Computed values

Calculations on a neutral Cu-on-Au antisite in AuCu7 (space group Fm-3m) (32-atom cell) with r2SCAN yield an electronic density of states near the Fermi level (within about 0.4 eV) of 0.305 states/eV per atom.
With vdW-DF3-opt2, we obtain for the (11-20) surface of Li3YAs2 (space group P-3m1) (12.6 Å film) an ionisation energy of 4.1 eV.
Calculations on the (110) surface of Ga2AsSb (space group I-42d) (6.3 Å film) with HSE06 yield an avg. NN distance rNN of 2.497 Å, an extent of the slab's atomic coordinates along the surface normal of 4.842 Å and a separation of the closest pair of atoms of 2.422 Å.
Calculations on a (100) slab of potassium tin tribromide (KSnBr3) (space group Cmcm) (4.3-Å-thick slab) with PET-OMAD-S (machine-learned potential) yield a specific surface energy of 0.1 J m-2.
With rMS-RPBEl, we obtain for the (100) surface of Sr5SSe4 (space group I4/mmm) (8.7 Å film) (remark: doubtful: it includes the strain energy of another functional's geometry) a specific surface energy of 0.6 J m-2.
With HSE06, we obtain for a (100) slab of MgCdTe2 (space group Pmn2_1) (11.4-Å-thick slab) a calculated band gap Eg of 2.8 eV.
Calculations on SrPb3O4 (space group Pm-3m) with SevenNet-0 (machine-learned potential) yield an E_f of -1.4 eV per atom.
With LDA, we obtain for In3Ti2SnO6 (space group C2/m) an electronic density of states near the Fermi level (within about 0.4 eV) of 0.451 states/eV per atom, a spin polarisation of the electronic states near the Fermi level of 18.93 % and a largest atomic spin magnetic moment of 0.664 Bohr magnetons.
Calculations on a (110) slab of VNi (space group P4/mmm) (8.8-Å-thick slab) with LDA (remark: doubtful: it includes the strain energy of another functional's geometry) yield a specific surface energy of 3.2 J m-2.
With SevenNet-l3i5 (machine-learned potential), we obtain for Ni2AgSi (space group P4/mmm) a lowest Γ-point phonon frequency excluding acoustic modes (imaginary reported as negative) of 93.59 1/cm.
With PBEsol, we obtain for Rb2CdF2Cl2 (space group I4/mmm) a lowest Γ-point phonon frequency excluding acoustic modes (imaginary reported as negative) of 52.29 1/cm.
With HSE06, we obtain for ZrNbMn4 (space group P-3m1) (remark: doubtful: the cells may be in different spin or electronic states, so their differences needn't come from the stated change) an electronic density of states near the Fermi level (within about 0.4 eV) of 0.589 states/eV per atom.
Calculations on Ta3W2Mo (space group Cmmm) with PBEsol yield an atomic volume of 16 A^3/atom.
Calculations on B_C in MoMnGaC (space group P6_3mc) (substituted fraction x = 1/8) with PBEsol yield an electronic density of states near the Fermi level (within about 0.4 eV) of 0.526 states/eV per atom, a spin polarisation of the electronic states near the Fermi level of -23.49 %, a total spin moment per cell of 16.09 Bohr magnetons and a largest atomic spin magnetic moment of 1.889 Bohr magnetons.
With HSE12s, we obtain for a (110) slab of Fr3IrF6 (space group Fm-3m) (13.6-Å-thick slab) (remark: doubtful: the cells may differ in a second way, such as a distortion that only some of them made, so their differences needn't come from the stated change) an E_vac − E_CBM of 1.5 eV.
With r2SCAN, we obtain for a (100) slab of Ca2Pt2In (space group C2/c) (9.7-Å-thick slab) an avg. NN distance rNN of 2.759 Å, an extent of the slab's atomic coordinates along the surface normal of 7.982 Å and a separation of the closest pair of atoms of 2.608 Å.
With PBEsol, we obtain for ZrTi2Nb6 (space group C2/m) an atomic volume of 18 A^3/atom.
With r2SCAN, we obtain for the (10-10) surface of Hf2Zr3N4 (space group P-3m1) (5.6 Å film) an avg. NN distance rNN of 2.107 Å, an extent of the slab's atomic coordinates along the surface normal of 4.242 Å and a separation of the closest pair of atoms of 2.028 Å.
Calculations on a (100) slab of Rh3CuGa4 (space group I4/mmm) (10.1-Å-thick slab) with vdW-DF3-opt2 yield a vacuum work function of 5.0 eV.
Calculations on a (001)-oriented film of IrSbAs (thickness ≈ 9 Å, indices referred to the ordered cell) with HSE06 yield a vacuum work function of 4.7 eV.
With PBEsol, we obtain for La6BiSe5 (space group C2/m) an incompressibility of 72 GPa.
With PET-OMAD-S (machine-learned potential), we obtain for Ba2AgB2S6 (space group C2/m) an E_f of -1.0 eV per atom.
Calculations on a (110) slab of RhPd4Ni4 (space group I4/mmm) (16.8-Å-thick slab) with PBEsol yield a net magnetization of 0.6 μB per atom.
Calculations on Bi substituting for Ir in NiAs-type IrSn (space group P63/mmc) (16.7% Bi) with OFR2 yield an electronic density of states near the Fermi level (within about 0.4 eV) of 0.508 states/eV per atom.
With r2SCAN, we obtain for a neutral Ta vacancy (site 1 of 5) in Ta14WMo (space group P4/mmm) (32-atom cell) a mean outward NN displacement Δr around the defect of -0.142 Å and a largest atomic shift in the host crystal of 0.143 Å.
Calculations on V_As (q = 0) (site 1 of 3) in Ga5AlAs6 (space group P31m) (relative to the pure elements, supercell of 36 atoms) with LDA (remark: doubtful: it includes the strain energy of another functional's geometry) yield a formation energy E_f of 3.5 eV.
With r2SCAN, we obtain for a (100) slab of trirutile WV2O6 (9.3-Å-thick slab) an avg. NN distance rNN of 1.869 Å, an extent of the slab's atomic coordinates along the surface normal of 8.925 Å and a separation of the closest pair of atoms of 1.790 Å.
With PBEsol, we obtain for Ti2Ni2Sn (space group P4_2/mnm) an incompressibility of 160 GPa.
Calculations on Pb_Li in LiFeCl4 (space group I-4) (substituted fraction x = 1/5) with optB88-vdW+U yield a total spin moment per cell of 24 Bohr magnetons and a largest atomic spin magnetic moment of 4.025 Bohr magnetons.
Calculations on V_Pt (q = 0) in CaPtP (space group P-3m1) (relative to the pure elements, supercell of 54 atoms) with r²SCAN+SOC (remark: doubtful: it includes the strain energy of another functional's geometry) yield a formation energy E_f of 1.9 eV.
With r²SCAN+D3(BJ), we obtain for O1-nickel(IV) oxide (space group P-3m1) an optical transition energy (median) of 2.865 eV.
Calculations on Si_In (next to 2 P and 2 Sb) in In4P3Sb (space group Pmm2) (substituted fraction x = 1/16) with SevenNet-l3i5 (machine-learned potential) yield a ΔE_sub of 0.5 eV.